DFT results

hydroxylated hexagonal La2O3(0001), with 10.0 OH per nm², reaction Hf(NMe2)4 → Hf(NMe2)3* + NMe2* (Hf(NMe2)4 = tetrakis(dimethylamido)hafnium), 1.20 nm² cell
functional: r2SCAN+rVV10
remark: the slab has a lower form; the surface has many forms, and lower ones may exist
d_TS(Hf–O) of the bond formed in the reaction: 2.09 Å
d_TS(N–La) of the bond formed in the reaction: 2.85 Å
Hf–N separation at the saddle point for the bond that breaks: 3.31 Å
lower bound for the imaginary normal-mode frequency of the first-order saddle point: 54 cm⁻¹

a-InGaZnO4 (6.9 OH/nm²), reaction HfCp(NMe2)3 → Hf(C5H5)(NMe2)2* + NMe2* (with further changes of bonds; HfCp(NMe2)3 = (cyclopentadienyl)tris(dimethylamido)hafnium), simulation cell cross-section 1.16 nm²
functional: r2SCAN+rVV10
remark: crowded by its periodic images; one patch of a glass that a learned potential made; the slab has a lower form
d_TS(Hf–O) of the bond formed in the reaction: 2.08 Å
d_TS(N–Ga) of the bond formed in the reaction: 2.02 Å
Hf–N separation at the saddle point for the bond that breaks: 3.73 Å
lower bound for the imaginary normal-mode frequency of the first-order saddle point: 478 cm⁻¹

clean (100) surface of TiN, reaction Hf(OtBu)4 → Hf(OtBu)3* + OtBu* (Hf(OtBu)4 = tetrakis(tert-butoxo)hafnium), simulation cell cross-section 1.78 nm²
functional: r2SCAN+rVV10
remark: crowded by its periodic images
Hf–O separation at the saddle point for the bond that breaks: 3.47 Å
lower bound for the imaginary normal-mode frequency of the first-order saddle point: 102 cm⁻¹
zero-point energy correction to the transition-state energy relative to the separated reactants: 0.03 eV